First-principles data

Formula; Space group; Case; observed; Method; Remark; Result
Sn3Si5C8; P3m1; -; -; OFR2; doubtful: it includes the strain energy of another functional's geometry; E_f 0.63 eV per atom
ScSb3Se4Te2; -; sheet, +1% uniaxial strain in its plane, at right angles to a shortest lattice vector; -; DFT (LDA); doubtful; ionisation energy 5.86 eV
hexagonal zinc telluride ZnTe; P63mc, no. 186; biaxially strained by +1% in the (0001) plane; unstrained ZnTe (sphalerite, F-43m): band gap 2.2 eV; AM05; -; calculated direct gap Eg,dir 1.201 eV
triclinic C14H12N2Se4; P-1, no. 2; under 2 GPa; -; HSE06+D3(BJ); -; calculated Eg 1.05 eV
triclinic C8H6N2O2Se4; P-1, no. 2; -; -; r2SCANh; -; calculated direct gap Eg,dir 1.335 eV
VPd5; Cmmm; -0.8% biaxial strain in the (100) plane; -; PBEsol+DMFT; -; "largest long-lived d-shell local moment in the paramagnetic state 1.117 μB; maximum instantaneous local moment of a d shell 2.171 μB; quasiparticle mass enhancement factor m*/mb 1.695"
orthorhombic ZrTaMo4 intermetallic; Cmmm, no. 65; -; -; EAM (force field); without LO-TO splitting; highest Γ-point phonon frequency 264 1/cm
brookite TiO2; Pbca; +6.75% shear strain between [010] and [001]; unstrained TiO2 (brookite, Pbca): band gap 2.96 eV; B3LYP; -; calculated direct gap Eg,dir 4.326 eV
Fe3Pd2Ni; Imma; -0.8% biaxial strain in the (001) plane; -; DFT-PBEsol; -; average volume per atom 12.3 Å^3/atom
rhombohedral yttrium scandium oxide Y3ScO6; R3, no. 146; -0.8% [0001] uniaxial strain; -; DFT-PBEsol; -; "strain energy 0.384 meV atom⁻¹; uniaxial stress (tension positive) -1.136 GPa"
ZrRh4Ga3; R-3m; -1% biaxial strain in the (0001) plane; -; DFT (r2SCAN); -; εzz (z normal to the (0001) plane) 1.109 %
UFe6Ge6; P6/mmm; -; -; rVV10; -; "D(E) averaged from about 0.4 eV below to about 0.4 eV above EF 1.120 states/eV per atom; spin polarisation near the Fermi level -4.97 %; largest local magnetic moment (spin contribution) 1.792 μB"
monoclinic lithium tin selenide Li2Sn2Se3; C2/m, no. 12; -; -; hybrid DFT (HSE06); -; calculated Eg 0.31 eV
cubic iron nickel sulfide FeNi3S4; P-43m, no. 215; -; -; PET-OMat-S (machine-learned potential); -; "longitudinal sound velocity vl (polycrystalline) 4.039 km s⁻¹; transverse wave speed cT in a polycrystalline solid 2.082 km s⁻¹; θD from the mean sound velocity 270.3 K"
tetragonal TlHBr2; I4/mcm, no. 140; strained +3% in shear between [110] and [001]; -; GLLB-SC; -; reciprocal of the direction-averaged inverse hole effective mass 0.710 mₑ
rhombohedral CaAu4In2Sn intermetallic; R-3m, no. 166; -; -; BLYP; doubtful: it includes the strain energy of another functional's geometry; E_f -0.29 eV per atom
Fe4N3; I4/mmm; spins alternating (110) planes; -; rMS-RPBEl; doubtful: it includes the strain energy of another functional's geometry; E − EFM (reference started ferromagnetic) 15.22 meV per Fe atom
triclinic PdTe2Br6; P-1, no. 2; -; -; optB86b-vdW; -; calculated Eg 0.85 eV
InAlSb2; Cm; -; -; DFT (LDA); doubtful: it includes the strain energy of another functional's geometry; E_f 0.02 eV per atom
tetragonal magnesium potassium aluminum telluride Mg2KAlTe4; I-42m, no. 121; -; -; SevenNet-0 (machine-learned potential); doubtful: it relaxed to a cell whose proportions differ from the given one's by over 8%; average volume per atom 36.1 Å^3/atom
orthorhombic tantalum niobium molybdenum arsenide TaNb2MoAs4; Pmm2, no. 25; -; -; DFT-PBEsol; -; average volume per atom 16.8 Å^3/atom
orthorhombic Co3Cu3Sn2 intermetallic; Pmmm, no. 47; -; -; DFT-PBEsol; -; average volume per atom 12.9 Å^3/atom
tetragonal HfCrAl6 intermetallic; P4/mmm, no. 123; 120° spin-spiral state; -; DFT (LDA); -; "D(E) averaged from about 0.4 eV below to about 0.4 eV above EF 0.462 states/eV per atom; largest local magnetic moment (spin contribution) 1.138 μB"
NiSi; Pmmn; -; -; r2SCAN+rVV10; -; "D(E) averaged from about 0.2 eV below to about 0.2 eV above EF 0.256 states/eV per atom; mean magnitude of the group velocity on the Fermi surface 6.188 10⁵ m/s"
tetragonal lanthanum copper oxide La3Cu2O7; I4/mmm, no. 139; -; -; CHGNet 0.3.0 (machine-learned potential); -; "elastic stiffness constant C44 34.31 GPa; Poisson's ratio from the Hill-averaged bulk and shear moduli 0.364; longitudinal sound velocity vl (polycrystalline) 5.495 km s⁻¹; transverse wave speed cT in a polycrystalline solid 2.541 km s⁻¹; θD from the mean sound velocity 364.5 K"
orthorhombic titanium niobium cobalt germanide Ti2NbCo4Ge4; Immm, no. 71; biaxially strained by +1.5% in the (010) plane, cell otherwise fixed; -; DFT (r2SCAN); -; "mean nearest-neighbour (NN) spacing 2.431 Å; d_min(Ti–first shell) 2.707 Å; distance from Ti to its farthest first-shell neighbor 2.791 Å"
tetragonal VAg3 intermetallic; I4/mmm, no. 139; -; -; DFT-PBEsol; not the ground state; magnetic moment 0.68 μB/atom
rhombohedral thallium rhodium selenide TlRhSe2; R-3m, no. 166; lattice parameters set to KRhSe2 values; -; PET-OMat-S (machine-learned potential); -; "elastic stiffness constant C44 20.05 GPa; Poisson's ratio from the Hill-averaged bulk and shear moduli 0.281; longitudinal sound velocity vl (polycrystalline) 2.970 km s⁻¹; transverse wave speed cT in a polycrystalline solid 1.640 km s⁻¹; θD from the mean sound velocity 190.2 K"
orthorhombic Rh2Zn3Pt3 intermetallic; C222, no. 21; -; -; DFT (r2SCAN); -; "mass density 14.39 g/cc; mean nearest-neighbour (NN) spacing 2.666 Å; lattice parameter a 5.506 Å; lattice parameter b 7.617 Å; c lattice constant 5.432 Å; average distance from the Zn site to its 12 nearest neighbors 2.721 Å"
Rb2O; Pnma; on the lattice of K2O; -; PET-OMAD-S (machine-learned potential); -; bulk modulus B 54 GPa
Ti6NbAl5; P2/m; +4.5% shear strain between [100] and [010]; -; TM; -; D(E) averaged from about 0.4 eV below to about 0.4 eV above EF 0.831 states/eV per atom
Sc2Si4O11; P-1; +1.6% uniaxial strain along [100]; -; HSE06+D3(BJ); -; calculated direct gap Eg,dir 6.027 eV